First-principles data

CuSnS3 (R-3) | rSCAN | density of states within about 0.2 eV of the Fermi energy: 0.652 states/eV per atom
α-cristobalite SiO₂ (No. 92), +1% [001] uniaxial strain | HSEsol | calculated VBM–CBM gap: 7.37 eV; vs observed: unstrained SiO2 (phase not stated): band gap = 9.0 eV (300 K)
Pt₂ScYMg (No. 22) | vdW-DF2 | volume per atom: 22.3 Å3/atom
SnCu₄Au (No. 216) | PET-MAD-S 1.6 (machine-learned potential) | longitudinal sound velocity vl (polycrystalline): 3.830 km s⁻¹ | transverse elastic wave velocity in the polycrystal: 1.809 km s⁻¹ | Debye temperature ΘD from the average sound velocity: 250.5 K